Calculated properties

| compound | case | functional | remark | highest filled level relative to the wurtzite phase's (aligned at the anions) [eV] | lowest empty level relative to the wurtzite phase's (aligned at the anions) [eV] |
|---|---|---|---|---|---|
| GaN with dual cation substitution by Mg (12.5%) and Ti (12.5%) in the layered-hexagonal (h-BN-type) phase, layers held planar | unstressed, disorder represented by a single Ga36Mg6Ti6N48 quasirandom cell | HSE06 on r²SCAN+rVV10 geometries | not checked against measurements | 0.37 | 0.27 |
| zinc blende AlN with Ca on 8.33% of the cation sites and Ti on 8.33% of the cation sites | stress-free, one quasi-random Al40Ca4Ti4N48 cell | HSE06 on r²SCAN+rVV10 geometries | not checked against measurements | 0.16 | -0.02 |
| GaN with dual cation substitution by Mg (8.33%) and Nb (4.17%) in the layered-hexagonal (h-BN-type) phase, layers held planar | unstressed, disorder represented by a single Ga42Mg4Nb2N48 quasirandom cell | HSE06 on r²SCAN+rVV10 geometries | not checked against measurements | 0.53 | -0.01 |
| zinc blende GaN doped with 25% La on the cation sites | unstressed, disorder represented by a single Ga36La12N48 quasirandom cell | HSE06 on r²SCAN+rVV10 geometries | not checked against measurements | 0.01 | -0.08 |
| zinc blende GaN with Be on 4.17% of the cation sites and O on 4.17% of the anion sites | stress-free, one quasi-random Ga46Be2N46O2 cell | HSE06 on r²SCAN+rVV10 geometries | not checked against measurements | 0.01 | -0.18 |
| NaCl-type Ga0.75Sc0.25N with La substituting 8.33% of the cations | unstressed, disorder represented by a single Ga32Sc12La4N48 quasirandom cell | HSE06 on r²SCAN+rVV10 geometries | not checked against measurements | 0.31 | -0.04 |
| layered hexagonal (held flat) AlN with Y on 8.33% of the cation sites, with the dopants filling whole columns along c | stress-free, Al44Y4N48 cell | HSE06 on r²SCAN+rVV10 geometries | not checked against measurements | 1.44 | 0.13 |
| GaN in the zinc blende structure with beryllium occupying 18.8% of the cation sites and compensating vacancies at 6.25% of the nitrogen sites | unstressed, disorder represented by a single Ga39Be9N45 quasirandom cell | HSE06 on r²SCAN+rVV10 geometries | not checked against measurements | -0.06 | -0.12 |
| Al0.67Sc0.33N:Ga (25 cat%), layered hexagonal structure with the layers fixed flat | unstressed, disorder represented by a single Al20Sc16Ga12N48 quasirandom cell | HSE06 on r²SCAN+rVV10 geometries | not checked against measurements | 1.17 | -0.42 |
| zincblende Al0.67Sc0.33N doped with O on 12.5% of anion sites and compensated by vacancies on 4.17% of cation sites | unstressed, disorder represented by a single Al30Sc16N42O6 quasirandom cell | HSE06 on r²SCAN+rVV10 geometries | not checked against measurements | 0.15 | -0.82 |
| cation-deficient rocksalt Al0.67Sc0.33N with 6.25% Hf and 2.08% compensating vacancies on the cation sublattice | unstressed, disorder represented by a single Al28Sc16Hf3N48 quasirandom cell | HSE06 on r²SCAN+rVV10 geometries | not checked against measurements | 0.36 | -1.32 |
| GaN with dual cation substitution by Mg (4.17%) and Ti (4.17%) in the layered-hexagonal (h-BN-type) phase, layers held planar | unstressed, disorder represented by a single Ga44Mg2Ti2N48 quasirandom cell | HSE06 on r²SCAN+rVV10 geometries | not checked against measurements | 0.56 | 0.01 |
| NaCl-type AlN with Sc substituting 45.8% of the cations | unstressed, disorder represented by a single Al26Sc22N48 quasirandom cell | HSE06 on r²SCAN+rVV10 geometries | not checked against measurements | 1.02 | -0.96 |
| AlN:Lu (33.3 cat%), layered hexagonal structure with the layers fixed flat | unstressed, disorder represented by a single Al32Lu16N48 quasirandom cell | HSE06 on r²SCAN+rVV10 geometries | not checked against measurements | 1.27 | -0.33 |
| Na-doped Zn0.67Mg0.33O in the planar-constrained layered hexagonal phase (4.17% cation substitution, compensating vacancies at 2.08% of O sites) | unstressed, disorder represented by a single Zn30Mg16Na2O47 quasirandom cell | HSE06 on r²SCAN+rVV10 geometries | not checked against measurements | 0.35 | 0.03 |
| zinc blende AlN with Cr on 4.17% of the cation sites | stress-free, one quasi-random Al46Cr2N48 cell | HSE06 on r²SCAN+rVV10 geometries | not checked against measurements | 0.15 | -0.40 |